Calculated properties

Formula  Symmetry  Theory  Remark  Mixing enthalpy with respect to Immm SrO₂ and Immm BaO₂ [meV atom⁻¹]
BaSrO₄  Pmmm, No. 47  hybrid DFT (HSE06)  doubtful: two programs disagree under PBEsol  31.23
BaSr₃O₈  Fmmm, No. 69  hybrid DFT (HSE06)  -  10.80